DFT results

r2SCAN gives AgO24P6Sn4 in P-1, No. 2 a sizes of spin moments (with spin-orbit coupling, Ag) of 0.41 μB and a net spin moment (with spin-orbit coupling) of 0.99 μB per formula unit.
r2SCAN gives CrIn2O8Pu in Cmmm, No. 65 a sizes of spin moments (with spin-orbit coupling, Cr) of 1.65 μB, a sizes of spin moments (with spin-orbit coupling, Pu) of 2.09 μB and a net spin moment (with spin-orbit coupling) of 3.89 μB per formula unit.